Calculated properties

Formula, Symmetry, System, experiment, Functional, Remark, Result
antifluorite Be₂Si, -, -, -, r2SCAN, -, crystal density 2.078 g/cm³; mean nearest-neighbor separation 2.287 angstrom; a-axis length 5.282 angstrom; mean bond length between the Be site and its 4 nearest neighbours 2.287 angstrom
hexagonal LiBaAs, P6₃/mmc, -, -, r2SCAN, -, crystal density 4.447 g/cm³; mean nearest-neighbor separation 2.934 angstrom; a-axis length 4.621 angstrom; c-axis lattice parameter 8.852 angstrom; mean bond length between the As site and its 3 nearest neighbours 2.668 angstrom
monoclinic CaInO₂Br, C2/m, -, -, HSE06, -, crystal density 4.629 g/cm³; mean nearest-neighbor separation 2.305 angstrom; a-axis length 11.17 angstrom; unit-cell parameter b 3.994 angstrom; c-axis lattice parameter 8.809 angstrom; conventional unit cell angle β 103.0 degrees
tetragonal Ag₄CuSi, P4/mmm, -, -, r2SCAN, -, crystal density 8.047 g/cm³; mean nearest-neighbor separation 2.593 angstrom; a-axis length 4.277 angstrom; c-axis lattice parameter 5.900 angstrom; mean bond length between the Ag site and its 10 nearest neighbours 2.839 angstrom
BaGa2SeSTe2, Ama2, -, -, r2SCAN, -, crystal density 4.711 g/cm³; mean nearest-neighbor separation 2.583 angstrom; a-axis length 11.69 angstrom; unit-cell parameter b 6.530 angstrom; c-axis lattice parameter 11.88 angstrom; Se–neighbour distance averaged over the 2 closest atoms 2.436 angstrom
orthorhombic Mg₃CdAs₈, C222, -, -, r2SCAN, -, crystal density 4.438 g/cm³; mean nearest-neighbor separation 2.527 angstrom; a-axis length 11.22 angstrom; unit-cell parameter b 11.31 angstrom; c-axis lattice parameter 4.627 angstrom; Cd–neighbour distance averaged over the 4 closest atoms 2.712 angstrom
rhombohedral Sc₆InN₇, R3̄, -, -, r2SCAN, -, crystal density 4.954 g/cm³; mean nearest-neighbor separation 2.210 angstrom; a-axis length 8.457 angstrom; c-axis lattice parameter 7.835 angstrom; mean bond length between the In site and its 6 nearest neighbours 2.322 angstrom
D022 ZrAl3, I4/mmm, -, "ZrAl3 (tetragonal, I4/mmm): density 4.1 g/cm³", r2SCAN, -, crystal density 4.094 g/cm³; mean nearest-neighbor separation 2.789 angstrom; a-axis length 3.945 angstrom; c-axis lattice parameter 8.975 angstrom; mean bond length between the Zr site and its 12 nearest neighbours 2.921 angstrom
tetragonal MgNbGa₂, P4/mmm, -, -, r2SCAN, -, crystal density 6.470 g/cm³; mean nearest-neighbor separation 2.829 angstrom; a-axis length 4.125 angstrom; c-axis lattice parameter 3.871 angstrom; mean bond length between the Nb site and its 12 nearest neighbours 2.858 angstrom
trigonal Ga₅AlSb₆, P31m, -, -, r2SCAN, -, crystal density 5.291 g/cm³; mean nearest-neighbor separation 2.654 angstrom; a-axis length 7.494 angstrom; c-axis lattice parameter 7.137 angstrom; mean bond length between the Sb site and its 4 nearest neighbours 2.659 angstrom
trigonal InTe, P3̄m1, -, InTe (I4/mcm): density 6.29 g/cm³ (298 K), HSE06+D3, doubtful: two programs disagree under rVV10, crystal density 5.563 g/cm³
tetragonal CuCd₂GaSe₄, I4̄2m, -, -, r2SCAN, -, crystal density 5.560 g/cm³; mean nearest-neighbor separation 2.490 angstrom; a-axis length 5.834 angstrom; c-axis lattice parameter 11.83 angstrom; mean bond length between the Cd site and its 4 nearest neighbours 2.641 angstrom
orthorhombic Tl₂PdF₃Br, Amm2, -, -, HSE06, -, crystal density 6.480 g/cm³; mean nearest-neighbor separation 2.298 angstrom; a-axis length 3.908 angstrom; unit-cell parameter b 10.06 angstrom; c-axis lattice parameter 8.497 angstrom; Tl–neighbour distance averaged over the 6 closest atoms 2.958 angstrom
Sr2PtNi3, R-3m, -, -, r2SCAN, -, crystal density 8.664 g/cm³; mean nearest-neighbor separation 2.791 angstrom; a-axis length 5.271 angstrom; c-axis lattice parameter 13.06 angstrom; mean bond length between the Ni site and its 6 nearest neighbours 2.642 angstrom
triclinic Al₂AsPSe₆Te₂, P1, -, -, PBEsol, -, crystal density 4.545 g/cm³; mean nearest-neighbor separation 2.370 angstrom; a-axis length 6.359 angstrom; unit-cell parameter b 6.597 angstrom; c-axis lattice parameter 7.933 angstrom; mean bond length between the Al site and its 4 nearest neighbours 2.475 angstrom
hexagonal TaNb₂C₃, P6̄2c, -, -, r2SCAN, -, crystal density 9.164 g/cm³; mean nearest-neighbor separation 2.167 angstrom; a-axis length 5.301 angstrom; c-axis lattice parameter 5.999 angstrom; Ta–neighbour distance averaged over the 3 closest atoms 2.200 angstrom; Nb–neighbour distance averaged over the 3 closest atoms 2.175 angstrom
Hg3Zn4Te7, I-4m2, -, -, r2SCAN, -, crystal density 6.638 g/cm³; mean nearest-neighbor separation 2.698 angstrom; a-axis length 4.453 angstrom; c-axis lattice parameter 44.32 angstrom; mean bond length between the Te site and its 4 nearest neighbours 2.734 angstrom
hexagonal HfCuZn₄, P6/mmm, -, -, r2SCAN, -, crystal density 9.405 g/cm³; mean nearest-neighbor separation 2.566 angstrom; a-axis length 4.215 angstrom; c-axis lattice parameter 5.779 angstrom; mean bond length between the Cu site and its 14 nearest neighbours 2.796 angstrom
rhombohedral Cd₄SSe₂Te, R3m, -, -, r2SCAN, -, crystal density 6.772 g/cm³; mean nearest-neighbor separation 2.835 angstrom; a-axis length 4.039 angstrom; c-axis lattice parameter 39.95 angstrom; d_avg (Cd site to first-shell neighbours) 2.848 angstrom
monoclinic SiGe₃O₈, P2/m, -, -, r2SCAN, -, crystal density 5.804 g/cm³; mean nearest-neighbor separation 1.833 angstrom; a-axis length 4.350 angstrom; unit-cell parameter b 2.821 angstrom; c-axis lattice parameter 8.720 angstrom; conventional unit cell angle β 90.36 degrees
TiFe4Au, F-43m, -, -, r2SCAN, doubtful, crystal density 9.652 g/cm³; mean nearest-neighbor separation 2.546 angstrom; a-axis length 6.856 angstrom; Fe–neighbour distance averaged over the 6 closest atoms 2.424 angstrom
monoclinic PbZnSe₂, Cm, -, -, HSE06, -, crystal density 6.055 g/cm³; mean nearest-neighbor separation 2.555 angstrom; a-axis length 13.33 angstrom; unit-cell parameter b 4.153 angstrom; c-axis lattice parameter 8.791 angstrom; conventional unit cell angle β 104.0 degrees
monoclinic Ca₂TaO₃, C2/m, -, -, PBEsol, -, crystal density 7.128 g/cm³; mean nearest-neighbor separation 2.282 angstrom; a-axis length 5.473 angstrom; unit-cell parameter b 3.173 angstrom; c-axis lattice parameter 8.294 angstrom; conventional unit cell angle β 90.09 degrees
double perovskite Cs₂LiLuCl₆, -, -, a = 10.409 Å (elpasolite), r2SCAN, -, crystal density 3.895 g/cm³; mean nearest-neighbor separation 2.809 angstrom; a-axis length 10.40 angstrom; mean bond length between the Lu site and its 6 nearest neighbours 2.588 angstrom
monoclinic In₂Al₄AsP₃Sb₂, C2, -, -, HSE06, -, crystal density 4.111 g/cm³; mean nearest-neighbor separation 2.480 angstrom; a-axis length 5.862 angstrom; unit-cell parameter b 17.61 angstrom; c-axis lattice parameter 5.862 angstrom; conventional unit cell angle β 90.45 degrees
rhombohedral MgLu₂HfO₆, R3, -, -, PBEsol, -, crystal density 8.743 g/cm³; mean nearest-neighbor separation 2.078 angstrom; a-axis length 5.456 angstrom; c-axis lattice parameter 14.34 angstrom; mean bond length between the Lu site and its 6 nearest neighbours 2.231 angstrom
cubic GaBi, Fm3̄m, -, -, r2SCAN, -, crystal density 8.865 g/cm³; mean nearest-neighbor separation 2.966 angstrom; a-axis length 5.933 angstrom; mean bond length between the Bi site and its 6 nearest neighbours 2.966 angstrom
rock-salt ZrN, -, under uniaxial strain of +1.2% in the [001] direction, "unstrained ZrN (fcc, Fm-3m): density 7.09 g/cm³", r2SCAN, -, crystal density 7.191 g/cm³; mean nearest-neighbor separation 2.288 angstrom; shortest bond length from Zr to its first coordination sphere 2.288 angstrom; maximum first-shell bond length around zirconium 2.321 angstrom; average transverse strain -0.211 %
tetragonal Al₈As₃N₅, I4̄m2, -, -, r2SCAN, -, crystal density 3.716 g/cm³; mean nearest-neighbor separation 2.021 angstrom; a-axis length 6.792 angstrom; c-axis lattice parameter 9.893 angstrom; As–neighbour distance averaged over the 4 closest atoms 2.342 angstrom; N–neighbour distance averaged over the 4 closest atoms 1.982 angstrom
orthorhombic Ru₃CdAl₄, Pmmm, -, -, r2SCAN, -, crystal density 7.688 g/cm³; mean nearest-neighbor separation 2.553 angstrom; a-axis length 3.101 angstrom; unit-cell parameter b 4.252 angstrom; c-axis lattice parameter 8.576 angstrom; mean bond length between the Cd site and its 14 nearest neighbours 2.847 angstrom
Ag2HgGeSe4, I-42m, -, -, r2SCAN, -, crystal density 6.280 g/cm³; mean nearest-neighbor separation 2.490 angstrom; a-axis length 5.924 angstrom; c-axis lattice parameter 12.13 angstrom; mean bond length between the Se site and its 4 nearest neighbours 2.591 angstrom
monoclinic SbOF, P2₁, -, -, rVV10, -, crystal density 5.354 g/cm³; mean nearest-neighbor separation 2.063 angstrom; a-axis length 3.760 angstrom; unit-cell parameter b 4.180 angstrom; c-axis lattice parameter 6.208 angstrom; conventional unit cell angle β 94.68 degrees